Computed values

Pt3Ti, thin (100)-oriented layer, approximately 8 Å thick
functional: HSE06
calculated band gap: 0.00 eV

AgAuS2 (C2/m)
functional: HISS
calculated band gap: 0.93 eV

rhombohedral AlZn2PdY4(10-10) surface (R-3m, No. 166), 5.7-Å-thick slab
functional: HSE06
calculated band gap: 0.00 eV

YScPd (Pnma), (001) surface, 16.6 Å film
functional: WC
calculated band gap: 0.00 eV

orthorhombic CuHf3C(110) surface (Cmcm, No. 63), 12.6-Å-thick slab
functional: HSE06
calculated band gap: 0.00 eV

monoclinic Pt4Rh3Ru2(100) surface (C2/m, No. 12), 10.9-Å-thick slab
functional: mBEEF
calculated band gap: 0.00 eV

Na2ThF6 (P-31m)
functional: r2SCAN+D3(BJ)-ATM+SOC
calculated band gap: 7.49 eV

tetragonal Zn2HgTe3(100) surface (I-4m2, No. 119), 8.8-Å-thick slab
functional: LDA
calculated band gap: 1.07 eV